Computed values

We ran harmonic transition-state theory on r²SCAN+rVV10//rev-vdW-DF2 on SiHCl3* → SiCl3* + H* on the Si-terminated NiSi2(111) surface (remark: the same calculation in rev-vdW-DF2 missed its lab check on barriers) and found that its log10 of the rate constant of the forward reaction in s⁻¹ at 200 °C is 6.4, its log10 of the rate constant of the forward reaction in s⁻¹ at 300 °C is 7.4, its log10 of the rate constant of the forward reaction in s⁻¹ at 400 °C is 8.1, its log10(k_rev/s⁻¹) at 300 °C, per site at unit coverages is -0.7 and its base-10 logarithm of the reactive sticking coefficient at 300 °C is -5.3.

When the reaction Si-CH3 + NH3 → Si-NH2 + CH4 of one molecule with one Si-CH3 bond in organosilica glass (SiCOH) with Si:CH3 = 3:2 (model composition Si27C18O45H54) (at one 1.83 Å bond picked for a low transition state, with the attacked Si bonded to 3 O and 1 C, and the leaving C to 3 H and 1 Si at angles of 110°, 110° and 113° to the bond, in the product) is calculated with r²SCAN+rVV10 (remark: the glass is a bond-switching model), the r(Si_attacked–N_molecule) is 1.70 Å.

When the reaction Ta((CH3)3CN)(CH3NCH2)(N(CH3)2)2* → Ta((CH3)3CN)(N(CH3)2)2* + CH3NCH2* on Si-terminated TaSi2(10-12) is calculated with r²SCAN+rVV10//rev-vdW-DF2 (remark: the same calculation in rev-vdW-DF2 missed its lab check), the forward activation barrier from the adsorbed reactant is 0.89 eV.

When a Zn atom (bonded to 4 O; 3.73 Å from the defect) at an O vacancy (charge 0; the missing O was bonded to 2 In, 1 Ga and 1 Zn; nearest metals Zn at 1.7 Å, Ga at 1.7 Å, In at 2.6 Å, In at 3.0 Å and In at 3.7 Å) in amorphous In-Ga-Zn-O (In:Ga:Zn = 3:2:1) is calculated with DFT (r2SCAN) (remark: such values missed their lab check; a learned potential made the glass), the nuclear quadrupole coupling constant C_Q of ⁶⁷Zn is 35.1 MHz and the EFG asymmetry parameter η is 0.38.

When solid Zr(C14H24N)(C7H7) (C14H24N has SMILES Cc1c(C(C)(C)C)[n-]c(C(C)(C)C)c1C, C7H7 has SMILES C1=CC=C[CH-]C=C1) (molecular crystal, space group P212121, 4 formula units per primitive cell) is calculated with rev-vdW-DF2 (remark: this method missed its lab check on differences between like compounds; this functional's sublimation energies depend on the pseudopotentials), the electronic sublimation energy (no vibrational corrections) is 128.2 kJ mol⁻¹, the subl. enthalpy (298 K, ΔE_static − 2RT approximation) is 123.2 kJ mol⁻¹, the cohesive energy of the crystal relative to unrelaxed molecules is 131.3 kJ mol⁻¹ and the negative of the intramolecular strain energy in the crystal is -3.1 kJ mol⁻¹.

We ran r²SCAN+rVV10 on tricarbonyl(2,3-dimethylbutadiene)ruthenium adsorbed on bare tungsten(110) (1.13 nm² cell) and found that its closest C···W contact, C of the molecule to W of the surface is 2.11 Å, its closest O···W contact, O of the molecule to W of the surface is 2.12 Å, its closest Ru···W contact, Ru of the molecule to W of the surface is 2.94 Å, its max. Δd/d0 of the molecule's C-O bonds on adsorption is 20 % and its net Bader charge on the adsorbed molecule is -2.94 e.

We ran rev-vdW-DF2 on Bi adatom on free-standing O-doped 1H-TaS2 monolayer (one upper-face S replaced by O) (remark: not checked against measurements) and found that its penetration barrier from above, relative to the landing site is 4.88 eV and its Ea for penetration of the sheet from below, from the landing site is 4.96 eV.

When the reaction [C2H4S2]H* + HfCl4 → [C2H4S2]HfCl3* + HCl at a full inhibitor layer of 1,2-ethanedithiol (bound by ethanedithiol + NH2* → C2H5S2* + NH3; 3.4 per nm²) on amorphous Si3N4 surface with 4.3 NH2 nm⁻² and 4.3 NH nm⁻² (1.16 nm² cell) is calculated with HSE06-D3(BJ)//r²SCAN+rVV10 (remark: not checked against measurements; its edge-sharing tetrahedra may be unusually reactive; one patch of a glass that a learned potential made; the reference layer relaxed to a lower form; the slab has a lower form), the ΔETS (vs. separated reactants) is -0.26 eV, the activation energy Ea referenced to the adsorbed state is 1.07 eV, the ΔE, separated reactants → adsorbed products is -0.32 eV and the overall reaction energy, separated reactants to separated products is -0.10 eV.